Simulation summary

CdWN2 (P63/mmc) | r²SCAN+SOC | calculated band-gap energy: 0.0 eV
RuCoNi2Si8 (R-3m), -2% uniaxial strain along [1-100] | HSE06 hybrid DFT | electronic DOS in a window of about ±0.4 eV centered on the Fermi energy: 0.208 states/eV per atom
W5Ta (P4/mmm) | WC | electronic DOS in a window of about ±0.2 eV centered on the Fermi energy: 0.410 states/eV per atom
Ni2CuAl6 (Immm) | HSE06 hybrid DFT | enthalpy of formation: -0.4 eV atom⁻¹